We ran PBEsol ΔSCF on r2SCAN+rVV10 geometries on an O atom (bonded to H and O, and to Zn of the surface; donating an H bond to O; one of 2 alike) of intact adsorbed H2O2 on hydroxyl-terminated wurtzite ZnO(0001) with bridging OH at a surface density of 5.6 nm⁻² (coverage 0.92 per nm²) (remark: the slab has an unscreened polarization field; the slab's own field lowers the top's lines by roughly 0.2 eV against the substrate's; at best metastable, as a reacted form is lower; a bond of the surface opens; less sure, as electrons probably drifted into a level that the hole pulls down) and found that its core-level O 1s binding energy (from the vacuum level of the adsorbate-free surface, calibrated to one measured line) is 535.87 eV and its core-level O 1s binding-energy shift (relative to the substrate's own line) is 2.34 eV.
We ran r2SCAN ΔSCF on r2SCAN+rVV10 geometries on a surface O atom (bonded to 2 Hf, and to Sn of the adsorbate; 0.1 Å above the adsorbate-free surface's top heavy atom) beside the adsorbed product of the step Sn(NMe2)4 → Sn(NMe2)3* + NMe2* on clean m-HfO₂(1̄11) (coverage 0.76 per nm²) (remark: its lab check passed, but had no case like this; the product may have lower forms) and found that its core-level O 1s binding energy (from the vacuum level of the adsorbate-free surface, calibrated to one measured line) is 535.56 eV, its core-level O 1s binding-energy shift (relative to the substrate's own line) is 0.07 eV, its initial-state part of the O 1s shift (relative to the substrate's own line) is -0.04 eV and its final-state (screening) part of the O 1s shift (relative to the substrate's own line) is 0.11 eV.
When a surface O atom (bonded to H and Si, and to W of the adsorbate; donating an H bond to O; 0.1 Å below the adsorbate-free surface's top heavy atom) beside the adsorbed product of the step O-WCl4* + AlHMe2 → O-WHCl3* + AlMe2Cl (earlier: WCl5 binds at O-H and loses Cl as HCl) on α-cristobalite SiO2(101) with 4.9 single silanols per nm² (coverage 0.61 per nm²) is calculated with PBEsol ΔSCF on r2SCAN+rVV10 geometries (remark: its lab check passed, but had no case like this; the product may have lower forms), the core-level O 1s binding energy (from the vacuum level of the adsorbate-free surface, calibrated to one measured line) is 538.66 eV and the core-level O 1s binding-energy shift (relative to the substrate's own line) is 0.72 eV.
We ran PBEsol ΔSCF on r2SCAN+rVV10 geometries on a surface O atom (bonded to H and 2 Ti; 1.3 Å below the adsorbate-free surface's top heavy atom) beside intact adsorbed SiCl4 on anatase TiO₂(001) hydroxylated to 4.7 terminal OH groups/nm² (coverage 0.78 per nm²) (remark: its lab check passed, but had no case like this; the real surface's full reconstruction is left out) and found that its core-level O 1s binding energy (from the vacuum level of the adsorbate-free surface, calibrated to one measured line) is 536.92 eV and its core-level O 1s binding-energy shift (relative to the substrate's own line) is 1.24 eV.
When an O atom (in ClMoO2; bonded to Mo, and to Zr of the surface; O-Mo 1.77 Å, O-surface Zr 2.20 Å) of reacted MoO2Cl2 (split into ClMoO2 (on O and Zr) and Cl (on Zr)) on bare monoclinic ZrO2(001) (coverage 0.93 per nm²) is calculated with HSE06 ΔSCF on r2SCAN+rVV10 geometries (remark: its lab check passed, but had no case like this; the surface is metastable, as it has a lower form; other products may be lower), the core-level O 1s binding energy (from the vacuum level of the adsorbate-free surface, calibrated to one measured line) is 536.27 eV and the core-level O 1s binding-energy shift (relative to the substrate's own line) is 0.59 eV.
We ran PBEsol ΔSCF on r2SCAN+rVV10 geometries on an O atom (bonded to C and Ti, and to Al of the surface; O-C 1.45 Å, O-Ti 1.95 Å, O-surface Al 1.84 Å) of intact adsorbed Ti(OiPr)4 on amorphous Al2O3 with 7.2 OH per nm² (coverage 0.45 per nm²) (remark: its lab check passed, but had no case like this; one small patch, and a learned potential made the glass; the surface is metastable, as it has a lower form; a bond of the surface opens) and found that its core-level O 1s binding energy (from the vacuum level of the adsorbate-free surface, calibrated to one measured line) is 537.45 eV and its core-level O 1s binding-energy shift (relative to the substrate's own line) is 1.41 eV.
When a surface O atom (bonded to 2 Y, and to Si of the adsorbate; 0.2 Å above the adsorbate-free surface's top heavy atom) beside the adsorbed product of the step O-H* + SiH3(NiPr2) → O-SiH3* + HNiPr2 on hydroxylated cubic bixbyite Y₂O₃(111) (3.1 bridging OH/nm²) (coverage 0.52 per nm²) is calculated with HSE06 ΔSCF on r2SCAN+rVV10 geometries (remark: its lab check passed, but had no case like this; the product may have lower forms), the core-level O 1s binding energy (from the vacuum level of the adsorbate-free surface, calibrated to one measured line) is 534.81 eV and the core-level O 1s binding-energy shift (relative to the substrate's own line) is 2.00 eV.